Q: What does r²SCAN+rVV10 give for a short-circuited Ag(001)/KNbO₃(001)/Ag(001) capacitor with a tetragonal P4mm film (16 cation planes thick, ending in NbO2 below and KO above, fcc Ag strained to fit the film, abrupt single-domain model, polarized toward the top interface) (remark: not checked against measurements)?
A: The perpendicular strain ε⊥ at the centre of the film, measured from bulk with the same in-plane lattice is 1.0 % and the mean out-of-plane polar cation–anion displacement δz in the bulk crystal is 0.14 Å.